First-principles data

[HSEsol] δ-aluminium oxide hydroxide (#31): E_form = -2.47 eV/atom; vs experiment: Al2O3(H2O) (boehmite, Cmcm): formation enthalpy = -471 kcal/mol (298 K)
[revTPSS] chalcopyrite copper indium selenide: E_form = -0.34 eV/atom; vs experiment: formation enthalpy = -200 kJ/mol